monoclinic MnV2O5 (space group C2/c, monoclinic) by r2SCAN+U -> largest atomic magnetic moment 4.17 μ_B, magnetization 0.35 T, lowest energy among non-FM spin configurations, referenced to FM -29.1 meV per magnetic atom
tetragonal TiNb2O6 (space group P4_2/mnm, tetragonal) by DFT-r2SCAN -> formation energy -2.94 eV atom⁻¹
orthorhombic CsKCoO3 (space group Aem2, orthorhombic) by r2SCAN+U -> largest atomic magnetic moment 2.84 μ_B, magnetization 0.00 T, lowest energy among non-FM spin configurations, referenced to FM -265 meV per magnetic atom
orthorhombic Cs2TiTe3 (space group Cmcm, orthorhombic) by DFT-PBE -> theoretical density 4.37 g/cc, energy relative to competing phases -92 meV per atom, E_coh per atom 3.29 eV atom⁻¹
SrZrO3 (space group P4/mbm) by DFT-r2SCAN -> theoretical density 5.40 g/cc, energy relative to competing phases 17 meV per atom, E_coh per atom 6.78 eV atom⁻¹ [expt.: SrZrO3 (Pnma): density = 5.48 g/cm³]
tetragonal PbAl2Te4 (space group I422, tetragonal) by r2SCAN+rVV10 -> theoretical density 5.72 g/cc, energy relative to competing phases 33 meV per atom, E_coh per atom 3.44 eV atom⁻¹
cubic MgCdFe4O8 (space group F-43m, cubic) by r2SCAN+U -> volume per atom 11.4 Å³ per atom
orthorhombic barium selenate (BaSeO4) (space group Cmcm, orthorhombic) by DFT-HSE06 -> calculated smallest direct gap 6.23 eV
monoclinic RbMn2AlO6 (space group C2/m, monoclinic) by DFT-HSE06 -> calculated smallest direct gap 4.21 eV
trigonal Ca3Ni2Be2P4 (space group P-3m1, trigonal) by DFT-r2SCAN -> modulus of rigidity 54.8 GPa, modulus of elasticity 137 GPa
rhombohedral LiCuF2 (space group R-3m, rhombohedral) by DFT-r2SCAN -> calculated VBM–CBM gap 2.20 eV
Nb2OsSb7 (space group I4/mmm) by DFT-r2SCAN -> magnetic moment 0.00 μB per atom
monoclinic Y2CoGe2 (space group C2/m, monoclinic) by DFT-PBE -> volume per atom 19.9 Å³ per atom
Li5AlSi2 (space group P-4m2) by DFT-PBE -> calculated smallest direct gap 0.26 eV
La2PtO2 (space group I4/mmm) by DFT-HSE06 -> magnetic moment 0.00 μB per atom
MnTeO4 (space group Cm) by DFT-r2SCAN -> volume per atom 11.7 Å³ per atom
cubic Mn6ZnGaC2 (space group Fm-3m, cubic) by DFT-PBE -> theoretical density 7.19 g/cc, energy relative to competing phases 22 meV per atom, E_coh per atom 4.36 eV atom⁻¹, density of states at the Fermi level 0.35 per eV per atom
cubic BaLaMn2O6 (space group Fm-3m, cubic) by r2SCAN+U -> theoretical density 6.70 g/cc, energy relative to competing phases 40 meV per atom, density of states at the Fermi level 0.09 per eV per atom
monoclinic strontium mononitride (SrN) (space group C2/m, monoclinic) by DFT-PBEsol -> magnetic moment 0.12 μB per atom
cubic Cs2AgAlF6 (space group Fm-3m, cubic) by DFT-r2SCAN -> magnetic moment 0.00 μB per atom
tetragonal CaB2C2 (space group P4/mbm, tetragonal) by DFT-r2SCAN -> formation energy -0.41 eV atom⁻¹
hexagonal Ni2MnSe3 (space group P6_3/mmc, hexagonal) by r2SCAN+rVV10 -> calculated smallest direct gap 0.60 eV
BaFe2Se2S2 (space group C2/m) by DFT-r2SCAN -> theoretical density 4.52 g/cc, energy relative to competing phases 5 meV per atom, E_coh per atom 4.28 eV atom⁻¹
tetragonal URhPtSi2 (space group P4/nmm, tetragonal) by DFT-r2SCAN -> formation energy -0.99 eV atom⁻¹
tetragonal ZrNi4P2 (space group P4_2/mnm, tetragonal) by r2SCAN+rVV10 -> magnetic moment 0.00 μB per atom
hydrophilite (calcium chloride) by r2SCAN+rVV10 -> theoretical density 2.25 g/cc, energy relative to competing phases 10 meV per atom, E_coh per atom 4.41 eV atom⁻¹ [expt.: density = 2.2 g/cm³ (hydrophilite, X-ray), cohesive energy = 291.5 kcal/mol, or 4.214 eV per atom]
Li5CuS3 (space group Pm) by DFT-r2SCAN -> magnetic moment 0.00 μB per atom
trigonal Cr3SeCl7 (space group P3m1, trigonal) by r2SCAN+rVV10 -> theoretical density 3.31 g/cc, energy relative to competing phases 10 meV per atom, E_coh per atom 3.57 eV atom⁻¹
rhombohedral copper(III) fluoride (CuF3) (space group R-3c, rhombohedral) by r2SCAN+rVV10 -> formation energy -1.70 eV atom⁻¹
monoclinic MnCoB8 (space group P2/m, monoclinic) by DFT-r2SCAN -> magnetic moment 0.18 μB per atom
chalcopyrite CuGaTe2 (space group I-42d) by HSEsol -> calculated smallest direct gap 1.40 eV, calculated SOC-corrected band gap 1.15 eV, theoretical density 6.05 g/cc, energy relative to competing phases -73 meV per atom [expt.: band gap = 1.18 eV (chalcopyrite), band gap = 1.23 eV (chalcopyrite), density = 5.95 g/cm³ (chalcopyrite, 298 K)]
cubic perovskite thallium magnesium fluoride by DFT-r2SCAN -> theoretical density 6.98 g/cc, energy relative to competing phases -1 meV per atom, E_coh per atom 4.36 eV atom⁻¹